Q: What does PBEsol on rescaled r2SCAN geometries give for a free-standing 0.61 nm thick (110) film of NiAl [Pm-3m] (3 atomic layers, with 8.6 O atoms/nm² adsorbed in an ordered layer on the top face) (remark: this method missed its lab check on elements' work functions)?
A: The average work function of the top and bottom surfaces is 5.25 eV.

Q: What does rev-vdW-DF2 give for an adlayer of HfCp on Si-terminated HfSi(210) (axes b < c < a) (1.07 nm² cell) (remark: lies above a mixture of thinner and denser layers in rev-vdW-DF2)?
A: The work function at a coverage of 1.9 per nm² is 3.41 eV and the q_Bader per adsorbate (average, 1.9 nm⁻²) is 0.38 e.

Q: What does RPBE on rescaled PBEsol geometries give for a freestanding 1.2 nm thick membrane with (110) surface orientation, made of AlCo [Pm-3m, #221] (6 layers of atoms, upper face decorated with ordered fluorine adatoms at an areal density of 8.9 nm⁻²) (remark: this method missed its lab check on elements' work functions)?
A: The average work function of the top and bottom surfaces is 4.88 eV.

Q: What does rev-vdW-DF2 give for an acetylacetonate (acac) adlayer on Ni(111) (1.32 nm² cell, acac: acetylacetonate)?
A: The work function at a coverage of 0.8 per nm² is 4.61 eV, the q_Bader per adsorbate (average, 0.8 nm⁻²) is -0.91 e, the work function at a coverage of 1.5 per nm² is 4.12 eV, the q_Bader per adsorbate (average, 1.5 nm⁻²) is -0.95 e, the work function at a coverage of 2.3 per nm² is 3.90 eV and the q_Bader per adsorbate (average, 2.3 nm⁻²) is -0.91 e.